First-principles data

We ran r²SCAN on beta-HfB2O5 and found that its volume is 8 Å³ per atom.
When Ir2TiGe (Fm-3m) is calculated with r²SCAN, the density is 14.24 g/cm³, the energy above competing phases is 284 meV/atom, the cohesive energy is 6.14 eV/atom and the states at Fermi level is 0.43 per eV per atom.
When a Be2TiO4(10-10) slab (R-3) is calculated with r²SCAN, the surface energy is 1.4 J/m².
We ran r2SCAN (on a learned potential's structures, which DFT didn't relax again where its forces were small, with any size correction from that potential's own relaxations) on Mg3In2Si3O12 (Pnma) (ion: Cu, by: interstitial, directions: 1) and found that its migration barrier for interstitial Cu along the easiest path is 2.42 eV.